Calculated properties

At the r2SCAN on r2SCAN+rVV10 geometries level, a C atom (in C10H14CuO4; bonded to 3 H and C; one of 4 alike) of the adsorbed product of the step Cu(acac)2 → Cu(acac)* + acac* on clean Cu(111) (surface coverage 1.14 nm⁻²) (remark: the product may have lower forms) shows a Bader charge of C (ground state) of 0.06 e and a range of the initial-state C 1s shifts over the like atoms (highest less lowest) of 0.07 eV.
According to r2SCAN on r2SCAN+rVV10 geometries, a C atom (in a molecule with no bond to the surface; bonded to H, 2 C and Zr; one of 5 alike) of intact adsorbed ZrCp(NMe2)3 on α-cristobalite SiO2(101) with 2.4 OSiMe3 and 2.4 OH per nm² (coverage 0.61 per nm²) (remark: one of several forms of this termination) has a Bader charge of C (ground state) of -0.10 e, a Bader charge of C (with the core hole, counting its charge) of -1.27 e, an adsorbate's gain of Bader electrons with the core hole (which overstates the charge transfer) of 0.04 and a range of the initial-state C 1s shifts over the like atoms (highest less lowest) of 0.08 eV.